We ran ωB97M-V/SMD//B3LYP-D4 on the aqueous oxidation of the Ge-Ge bond of Ge(GeH3)3-GeH3 (a cluster model of germanium) by H2O2 with NH3 (3 further explicit waters, etchant at 1 mol/L, its parts already together, one-step oxidation) (remark: this method missed its lab check; probably too high, as this functional overestimates saddles with a long O-O bond) and found that its Gibbs energy barrier ΔG‡ from separated reactants, Ge-Ge and O-O rupture with 2 Ge-O bonds formed and H transfer, 25 °C is 140.1 kJ/mol. When the oxidation of the Ge–Ge bond in the Ge model cluster GeH2(GeH3)-GeH3 by aqueous H2O2 (no further explicit waters, etchant at 1 mol/L, one-step oxidation) is calculated with ωB97M-V/SMD//B3LYP-D4 (remark: this method missed its lab check; a closed shell was kept, though an open one is lower; probably too high, as this functional overestimates saddles with a long O-O bond), the Gibbs energy barrier ΔG‡ from separated reactants, Ge-Ge and O-O rupture with 2 Ge-O bonds formed and H transfer, 25 °C is 188.6 kJ/mol. We ran ωB97M-V/SMD//B3LYP-D4 on Si-Cl bond cleavage in Si(SiH3)3-Cl (cluster model of halogen-etched Si) by aqueous OH⁻ (6 extra explicit H2O, [etchant] = 1 M, direct route, no adduct) (remark: this method missed its lab check; no saddle was found, so a constrained structure stands in for it) and found that its ΔG(separated reactants → TS, 25 °C) for concerted Si–O formation, Si–Cl cleavage and H transfer is 28.5 kJ/mol. When aqueous Si–Si hydrolysis of the silicon model cluster SiH(SiH3)2–SiH3 (direct path (no adduct), 1 extra explicit water, pure water) is calculated with ωB97M-V/SMD//B3LYP-D4 (remark: this method missed its lab check; a structure keeps a stray imaginary mode), the ΔG(TS) relative to separated reactants (Si–O formation, Si–Si scission, H transfer, 25 °C) is 163.0 kJ/mol. When hydrolytic cleavage of the zirconium–oxygen bond of the ZrO2 model compound Zr(OH)3-OZr(OH)3 by H2O in an aqueous medium (pure-water hydrolysis, 2 explicit water molecules added) is calculated with LC-ωPBE-D3(BJ)/SMD//B3LYP-D4 (remark: this method missed its lab check; in ωB97M-V/SMD it lies below a neighboring minimum, so is no barrier from that side; includes the metal's uptake of water; the metal may hold too few waters; forms with a further bridge, which can be much lower, were left out), the relative Gibbs free energy of the Zr–O cleavage TS at 25 °C (separated reactants = 0) is -11.9 kJ/mol. We ran ωB97M-V/SMD//B3LYP-D4 on GeH(GeH3)2-GeH3 as a germanium cluster model, Ge-Ge bond oxidized by CH3CO3H(aq) with HF(aq) (3 additional explicit water molecules, 1 M preassociated etchant, single-step oxidation) (remark: this method missed its lab check; probably too high, as this functional overestimates saddles with a long O-O bond) and found that its Gibbs energy barrier ΔG‡ from separated reactants, Ge-Ge and O-O rupture with 2 Ge-O bonds formed and H transfer, 25 °C is 146.5 kJ/mol. When the aqueous cleavage of the Ti-N bond of Ti(OH)3-NHTi(OH)3 (a cluster model of the oxidised surface of a nitride of Ti) by water (helped by NH3) (3 additional explicit water molecules, 1 M etchant, hydrolysis) is calculated with LC-ωPBE-D3(BJ)/SMD//B3LYP-D4 (remark: this method missed its lab check; includes the metal's uptake of water; the metal may hold too few waters; forms with a further bridge, which can be much lower, were left out), the relative Gibbs free energy of the Ti–N cleavage TS at 25 °C (separated reactants = 0) is -16.0 kJ/mol. We ran LC-ωPBE-D3(BJ)/SMD//B3LYP-D4 on F⁻-induced scission of the Si-Br bond of the halogen-etched Si model cluster Si(SiH3)3-Br in water (no extra explicit waters, [etchant] = 1 mol/L, direct path with no adduct formed) (remark: this method missed its lab check; no saddle was found, so a constrained structure stands in for it; with so few waters the separated reactants lie too high, so the etchant seems too reactive) and found that its ΔGTS vs. isolated reactants (Si–F formation + Si–Br scission, T = 25 °C) is 24.1 kJ/mol. When the aqueous oxidation of the Ge-H bond of GeH(SiH3)2-H (a SiGe cluster model) by H2O2 with NH3 (3 additional explicit water molecules, 1 M preassociated etchant, single-step oxidation) is calculated with ωB97M-V/C-PCM//B3LYP-D4 (remark: this method missed its lab check; probably too high, as this functional overestimates saddles with a long O-O bond), the relative Gibbs energy of the TS referenced to separated reactants (Ge-O forms, H-O forms, Ge-H breaks, O-O breaks, H transfers, 25 °C) is 166.3 kJ/mol. We ran PBE0-D3(BJ)/SMD//B3LYP-D4 on the wet chemical oxidation of the Al-Sb bond in AlSb (cluster model AlCl2(H2O)-SbH2) by aqueous Br2 (single-step oxidation in 1 M etchant, 3 extra water molecules treated explicitly) (remark: this method missed its lab check; no saddle was found, so a constrained structure stands in for it; includes the metal's uptake of water; the metal may hold too few waters) and found that its Gibbs energy of the transition state relative to the separated reactants (Sb-Br forms, Al-Sb breaks and Br-Br breaks, 25 °C) is 11.7 kJ/mol.